Calculated properties

We ran DFT (r2SCAN) on actinium scandium magnesium germanide (AcScMgGe$_{2}$) in I$\bar{4}$m2 and found that its nearest neighbours (Mg–Ge) is 2.76 Å, its nearest neighbours (Sc–Ge) is 2.76 Å and its nearest neighbours (Ac–Ge) is 3.45 Å.